According to PBE, Na5AgF6 [P2/m, monoclinic] (remark: doubtful) has a harmonic mean of the directional hole effective masses of 9.235 m0.
At the PBE0 level, Cd2Hg2S3Se [P3m1] shows a calculated band gap Eg of 1.29 eV.
According to MACE-MPA-0 (machine-learned potential), GeTi2SnO6 [P4/mmm] has a bulk modulus K of 169 GPa.
According to PBE, Dy4Ni4Ge5As2 [I4/mmm] has a lattice parameter a of 13.81 angstrom and a unit cell dimension c of 5.470 angstrom.